Simulation summary

compound; symmetry; theory; d_min(Au–first shell) [Å]; longest Au bond length in the first coordination shell [Å]
Au2AgNiIn2; C2, monoclinic; r²SCAN; 2.599; 3.084